In the lab, NiSi2 (Fm-3m) shows a work function of 5.03 eV. When the NiSi2 (111) surface (Fm-3m) (thickness t = 9.4 Å) is calculated with DFT-LDA, the work function is 4.74 eV.